Simulation summary

amorphous InGaZnO4 of low density (5.53 g/cm³), O atom (neighbours Zn at 1.92 Å (which has 4 O), Zn at 1.96 Å (4 O), Zn at 2.01 Å (4 O), Ga at 2.08 Å (5 O)), defect-free, quenched sample 6, 1 eV broadening, energy scale calibrated to ZnO's measured peak
functional: LAK with a full core hole on r2SCAN geometries
remark: not checked against measurements; a learned potential made the glass
σ_peak (O K-edge absorption, 1st of 4 peaks): 1.11 Mb
maximum cross-section σ_max of O K-edge absorption peak 2 of 4: 0.68 Mb
O K-edge XAS peak height (absolute cross section, 3rd of 4 peaks): 0.73 Mb
O K-edge XAS peak cross-section (peak 4 of 4): 0.50 Mb

amorphous mixed oxide of indium, gallium and zinc in the atomic proportions 2:1:1, O atom (neighbours Ga at 1.89 Å (which has 5 O), In at 2.14 Å (6 O), In at 2.18 Å (6 O), In at 2.48 Å (6 O)), sample 8, generated by quenching, no defect introduced, smeared by 1 eV, energy axis anchored to the peak position measured for ZnO
functional: LAK with a full core hole on r2SCAN geometries
remark: not checked against measurements; a learned potential made the glass
σ_peak (O K-edge absorption, 1st of 3 peaks): 1.04 Mb
maximum cross-section σ_max of O K-edge absorption peak 2 of 3: 0.76 Mb
O K-edge XAS peak height (absolute cross section, 3rd of 3 peaks): 0.83 Mb